Calculated properties

BaTl2MoWO8 in #160 | SevenNet-0 (machine-learned potential) | Γ-point frequency of the computational cell's topmost phonon branch: 877.9 cm^-1
CrAu8Ag2 in #2 | PET-OMat-S (machine-learned potential) (remark: not the ground state; without LO-TO splitting) | highest Γ-point phonon frequency: 171 cm^-1
Sn5Se6 in #12 | DFT (LDA) | electronic density of states near the Fermi level (within about 0.4 eV): 0.403 states/eV per atom
Y2Pd2Cu3 in #12, (110) facet, d_slab = 7.7 Å | DFT (r2SCAN) | average nearest-neighbor distance: 2.560 Å | separation of the film's two opposite outermost atomic planes: 6.290 Å | minimum atomic pair distance r_min: 2.415 Å
Hf2IrCo2 in P4/mbm | DFT-PBEsol | minimum optical phonon frequency ω_min at the Γ point (imaginary modes negative): 46.61 cm^-1
Si6C5Ge in #21 | AK13 | theoretical largest E_g near the Fermi energy: 0.698 eV | theoretical E_LUMO − E_HOMO: 0.698 eV
LaAg5Zn7 in #5, (100) facet, d_slab = 4.6 Å | hybrid DFT (HSE06) | theoretical energy gap: 0.00 eV
Rb4HCl2Br in P2/m, neutral Cl vacancy (site 2 of 2), 32-atom cell | WC | net spin magnetisation per cell: 1 μB | largest on-site spin moment: 0.119 μB
YGa3 in #221 | DFT (r2SCAN) | a-axis length: 4.245 Å | crystallographic density D_x: 6.471 g/cm^3 | average nearest-neighbor distance: 3.002 Å | minimum atomic pair distance r_min: 3.002 Å
Bi2Ge3O9 in #176, substitutional Zn impurity at the Bi site, substituted fraction x = 1/4 | DFT (LDA) (remark: doubtful: the moment doesn't fit the electron count, so bands are partly filled on this k-mesh) | net spin magnetisation per cell: 0.694 μB | largest on-site spin moment: 0.090 μB
LaAg2Sn2 in I4/mmm, (100) surface, 9.0 Å film | HSE12 (remark: doubtful) | electronic density of states near the Fermi level (within about 0.2 eV): 0.442 states/eV per atom
RhWO5 in Pmma | MACE-MPA-0 (machine-learned potential) | Debye temperature from elastic constants: 525.5 K
NdTe, (001) film, about 10 Å thick, with Mn for the outermost Nd | hybrid DFT (HSE06) | total magnetic moment per atom: 2.23 μ_B/atom
Co2PtNi2Al3 in #65, neutral Co-on-Al antisite defect (8-fold site), 32-atom supercell | DFT (r2SCAN) | electronic density of states near the Fermi level (within about 0.4 eV): 0.613 states/eV per atom | electron spin polarization in an energy window around E_F: -36.94 % | net spin magnetisation per cell: 14.06 μB | largest on-site spin moment: 2.040 μB
Co5Pd in #164, (10-10) facet, d_slab = 6.6 Å | DFT-PBEsol | electron work function: 4.77 eV
Nb3Br8 in P-3m1, sheet, 1 layer | DFT (LDA) (remark: doubtful: it includes the strain energy of another functional's geometry) | E_f: -1.26 eV/atom
In2GaAlO6 in #1, neutral vacancy on the O sublattice (next to 2 Al and 1 In), 30-atom supercell, referenced to the pure elements | DFT-PBEsol | formation energy: 3.58 eV
GeSi11 in #146, neutral H interstitial defect, 48-atom supercell, Si-rich conditions | PET-OMat-S (machine-learned potential) | formation energy: 1.25 eV
Sc2S3 in #15, (010) facet, d_slab = 21.7 Å | N12 | ionization energy: 5.53 eV
BiSO3F in #11, (110) facet, d_slab = 7.6 Å | HSEsol+SOC | electron affinity: 3.37 eV
Ca3Ag3Ga in #2 | DFT-PBEsol | a-axis length: 4.357 Å | length of lattice vector b: 5.899 Å | cell parameter along the c axis: 14.40 Å
AsP in #11, nanosheet, 3L | r2SCAN+D3(BJ) | energy of cleavage: 0.32 J/m²
Rb3PtH5 in #127, neutral vacancy on the Rb sublattice (8-fold site), 36-atom supercell, referenced to the pure elements | DFT (r2SCAN) | formation energy: 3.44 eV
filled skutterudite EuFe4Sb12, neutral Fe-on-Sb antisite defect, 34-atom supercell | DFT (r2SCAN) (remark: not the ground state; doubtful) | electronic density of states near the Fermi level (within about 0.4 eV): 0.654 states/eV per atom | electron spin polarization in an energy window around E_F: 6.50 % | net spin magnetisation per cell: 22.96 μB | largest on-site spin moment: 6.887 μB
InAl5P3Sb3 in P3m1, neutral Sb vacancy (site 1 of 3), 48-atom cell | DFT-PBEsol (remark: doubtful: the moment doesn't fit the electron count, so bands are partly filled on this k-mesh) | net spin magnetisation per cell: 0.772 μB | largest on-site spin moment: 0.066 μB
Cd4HgSSe4 in #44, neutral vacancy on the Se sublattice (site 3 of 4), 30-atom supercell | DFT (r2SCAN) | theoretical largest E_g near the Fermi energy: 1.188 eV | theoretical E_LUMO − E_HOMO: 1.188 eV
AuAlS2 in #13, (110) facet, d_slab = 15.7 Å | HISS | electron affinity: 5.09 eV
Sc2GeSe in #166, neutral vacancy on the Ge sublattice, 28-atom supercell | DFT (LDA) | electronic density of states near the Fermi level (within about 0.4 eV): 0.336 states/eV per atom
Nb3WMn8 in #156, substitutional Cu impurity at the Mn site (site 2 of 4), substituted fraction x = 1/24 | MS1 | electronic density of states near the Fermi level (within about 0.4 eV): 1.210 states/eV per atom
Y3CBi in #194, (10-10) facet, d_slab = 17.5 Å | hybrid DFT (HSE06) | electronic density of states near the Fermi level (within about 0.2 eV): 0.714 states/eV per atom
Ag3In4Sn in #156, substitutional Pb impurity at the In site (next to 3 Ag and 9 In), substituted fraction x = 1/16 | hybrid DFT (HSE06) (remark: doubtful: it includes the strain energy of another functional's geometry) | substitutional energy: 0.25 eV
ilmenite-type ZnSiO3 in R-3, Pb substituting for Zn, 1 in 14 | hybrid DFT (HSE06) | a-axis length: 4.768 Å | cell parameter along the c axis: 14.10 Å | average bond length at the dopant site (3 nearest neighbors): 2.225 Å | change in average atomic volume: 3.123 %